First-principles data

rigid-ion Morse (force field) predicts that Al2CaO6Ti (R-3) (remark: without LO-TO splitting) has a highest optical phonon frequency at Γ of 805 cm⁻¹.

PBEsol predicts that CaCdAsH (P63mc) has a computed minimum direct band gap of 1.202 eV.

DD-r2SCANH predicts that Cs2CaZn2Se3S (Cm) has a computed minimum direct band gap of 3.777 eV.

AM05 predicts that ScPtPd2 (P4/mmm) (at 15 GPa) has a V/N of 14.3 Å^3/atom.

LDA predicts that MgSe2Sn (P63mc) (+1.6% uniaxial deformation along [1-100]) has a V/N of 26.9 Å^3/atom.

r²SCAN predicts that C5Nb2Ta2W (P3m1) has a V/N of 11.3 Å^3/atom.

PBEsol gives CdIn2Zr (P4/mmm) a V/N of 21.0 Å^3/atom.

PET-OMat-S (machine-learned potential) gives Ag3SSe3Ta (R3m) a C44 of 13.76 GPa, a Voigt-Reuss-Hill Poisson ratio ν_VRH of 0.293, a longitudinal sound speed in the polycrystalline material of 2.567 km/s, a transverse acoustic velocity vT in polycrystalline form of 1.389 km/s and a ΘD (elastic) of 148.2 K.